With r²SCAN+D3(BJ), we obtain for the (100) surface of Rh5Ge2Si (space group Pbam) (5.4 Å film) an electron work function of 4.52 eV.
With SCAN, we obtain for a Ge atom occupying an O lattice site (Ge(O)) (site 3 of 3) in V2CaO6 (space group C2/m, No. 12) (1 of 18 replaced) a computed largest energy gap near the Fermi level of 1.115 eV and a computed energy separation between the highest filled and lowest empty states of 0.657 eV.
Calculations on a neutral In monovacancy (V(In)) (next to 12 Sr) in In3Sr7O2 (space group P2/m, No. 10) (periodic cell with 24 atoms) with MS0 yield an electronic DOS in a window of about ±0.4 eV centered on the Fermi energy of 0.339 states/eV per atom.
Calculations on a neutral N interstitial in Zr3Rh2AuAl3 (space group P-62m) (27-atom cell) with rMS-RPBEl (remark: doubtful: the average over energy may be far from the value at the Fermi level itself, and can even change the other way) yield an electronic DOS in a window of about ±0.4 eV centered on the Fermi energy of 0.407 states/eV per atom.
Calculations on ZnRhMg (space group I4mm, No. 107) with r²SCAN+rVV10+SOC yield an electronic DOS in a window of about ±0.4 eV centered on the Fermi energy of 0.268 states/eV per atom.
With r²SCAN, we obtain for a Li atom occupying a Pd lattice site (Li(Pd)) (site 1 of 2) in alpha-Pd3Nb (6.67% Li-doped) a length of lattice vector a of 3.917 angstrom, a unit-cell parameter c of 7.914 angstrom, a mean dopant-site bond length (CN = 12) of 2.757 angstrom and a per-atom volume change ΔV/V_0 of -0.560 %.
Calculations on Pt2RuNb (space group P4/mmm, No. 123) with r²SCAN yield an electronic DOS in a window of about ±0.4 eV centered on the Fermi energy of 0.557 states/eV per atom.
With SG4, we obtain for a Pb atom occupying an In lattice site (Pb(In)) (12-fold site) in In5AuLa (space group P4/mmm, No. 123) (1 of 20 replaced) (remark: doubtful: it includes the strain energy of another functional's geometry) a substitution energy of 0.14 eV.
With r²SCAN+rVV10, we obtain for Mn substituting for Si in K2NiF4-type Ca2SiO4 (space group I4/mmm) (1 in 5) a total magnetization of the cell of 3 μ_B and a largest local spin magnetic moment μ_spin of 2.363 μ_B.
With r²SCAN+rVV10, we obtain for the (111) facet of Ni8N (space group Fm-3m, No. 225) (4.1 Å thick layer) a computed E_gap of 0.00 eV.
Calculations on a neutral Ga monovacancy (V(Ga)) (site 1 of 2) in Ga2HgS2Se2 (space group P1, No. 1) (35-atom cell, μ_i = μ_i(pure element)) with r²SCAN yield an energy of formation of 4.57 eV.
With PBEsol+DMFT, we obtain for a Pb atom occupying a Fe lattice site (Pb(Fe)) in Ir3Fe (space group Pm-3m, No. 221) (1 of 8 replaced) a largest long-lived d-shell local moment in the paramagnetic state of 1.231 μ_B and a largest instantaneous d-shell moment m_inst of 2.161 μ_B.
Calculations on a neutral C interstitial defect (C(i)) in La3N2S (space group P-3m1, No. 164) (periodic cell with 24 atoms) with HSE yield an electronic DOS in a window of about ±0.4 eV centered on the Fermi energy of 0.180 states/eV per atom.
Calculations on In9Ir2Ba (space group P6/mmm, No. 191) with r²SCAN yield an electronic DOS in a window of about ±0.4 eV centered on the Fermi energy of 0.212 states/eV per atom.
Calculations on IrPbNaH6 (space group F-43m, No. 216) with SCAN (remark: doubtful: it includes the strain energy of another functional's geometry) yield a ΔH_f of -0.22 eV per atom.
With r²SCAN, we obtain for a neutral Nb-on-V antisite in NbV2 (space group Fd-3m) (24-atom cell) an electronic DOS in a window of about ±0.4 eV centered on the Fermi energy of 1.165 states/eV per atom.
Calculations on the (100) facet of WCo2Si2 (space group I4/mmm, No. 139) (7.0 Å thick layer) with MACE-MPA-0 (machine-learned potential) yield a surface energy of 2.28 J/m2.
With LDA, we obtain for a neutral Pt vacancy in Ca2PtAl3 (space group P63/mmc) (36-atom cell, from the pure elements) (remark: doubtful: it includes the strain energy of another functional's geometry) an energy of formation of 4.10 eV.
Calculations on the (010) surface of Cd3Hg2S2Te3 (space group Cm) (4.4 Å film) with GGA-PBEsol yield a surface energy of 0.20 J/m2.
With PBEsol+D3(BJ), we obtain for Cu2MgI4 (space group I-42m, No. 121) a polycrystalline shear modulus in the Voigt-Reuss-Hill approximation of 10.76 GPa, an E_VRH of 28.88 GPa, a C11 of 42.36 GPa, a C12 of 29.38 GPa, a C13 of 25.63 GPa and a C33 of 32.73 GPa.
With r²SCAN+SOC, we obtain for In substituting for Sn (site 4 of 6) in Pd6NiAu2Sn6 (space group P3m1) (1 in 18) an electronic DOS in a window of about ±0.4 eV centered on the Fermi energy of 0.389 states/eV per atom.
With PET-MAD-S 1.6 (machine-learned potential), we obtain for an Ir atom occupying a Si lattice site (Ir(Si)) in TaSi2 (space group P3212, No. 153) (1 of 18 replaced) a substitution energy of 0.82 eV.
Calculations on a Pb atom occupying a Ta lattice site (Pb(Ta)) in L12 Co3Ta (space group Pm-3m, No. 221) (1 of 8 replaced) with GGA-PBEsol yield a substitution energy of 3.20 eV.
Calculations on a 2D slab of ZrHfS2Te2 (space group C2/m, No. 12) (number of layers: 2) with r²SCAN+D3(BJ) yield an avg. NN distance r_NN of 2.655 angstrom, an out-of-plane distance between the outermost atoms of 10.40 angstrom and an avg. interlayer spacing of 6.638 angstrom.